## TaCo5 (Cmmm, orthorhombic), (100) facet, t_film = 7.1 Å
hybrid DFT (HSE06) results
density of states within about 0.2 eV of the Fermi level: 0.337 states/eV per atom
spin polarisation near the Fermi level: 36.38 %
largest spin moment on one atom: 2.195 μB

## americium trichloride (P6_3/m, hexagonal), (0001) facet, t_film = 8.2 Å
DFT-PBEsol results
remark: doubtful
density of states within about 0.2 eV of the Fermi level: 1.745 states/eV per atom
spin polarisation near the Fermi level: 100 %

## Zr3RhN, (110) film, about 9 Å thick (on the ordered crystal's own axes)
DFT (r2SCAN) results
density of states within about 0.2 eV of the Fermi level: 0.789 states/eV per atom

## Ta2RuN3 (P-62m, hexagonal), (10-10) facet, t_film = 8.9 Å
DFT (r2SCAN) results
density of states within about 0.2 eV of the Fermi level: 0.596 states/eV per atom

## Fe2Co2Al (R-3m, rhombohedral), (0001) facet, t_film = 8.3 Å
DFT (r2SCAN) results
density of states within about 0.2 eV of the Fermi level: 0.609 states/eV per atom
spin polarisation near the Fermi level: -41.62 %
largest spin moment on one atom: 3.008 μB

## alpha-ruthenium triiodide (R-3, rhombohedral)
DFT (LDA) results
density of states within about 0.2 eV of the Fermi level: 1.199 states/eV per atom

## Sc2TiNbGe2 (P-4m2), (001) surface, 7.3 Å film
hybrid DFT (HSE06) results
density of states within about 0.2 eV of the Fermi level: 0.363 states/eV per atom

## Fe5CoPt4 (Pmmm, orthorhombic)
PBEsol+SOC results
density of states within about 0.2 eV of the Fermi level: 0.826 states/eV per atom
largest spin moment on one atom: 2.816 μB
largest orbital moment on one atom, in size: 0.063 μB

## CaTiIr2Ge (I-4m2, tetragonal)
HSE12s results
density of states within about 0.2 eV of the Fermi level: 0.488 states/eV per atom

## Ca3Pt4Si2 (C2/m, monoclinic), (010) facet, t_film = 4.2 Å
DFT-PBEsol results
density of states within about 0.2 eV of the Fermi level: 0.463 states/eV per atom

## AuAg3In (R3m, rhombohedral)
r²SCAN+SOC results
density of states within about 0.2 eV of the Fermi level: 0.275 states/eV per atom

## YAsO (Imm2, orthorhombic), (100) facet, t_film = 7.8 Å
BLYP results
density of states within about 0.2 eV of the Fermi level: 0.121 states/eV per atom